Computed values

LuMnO₃ in P6₃cm / AM05 / net magnetization: 0.27 μB/atom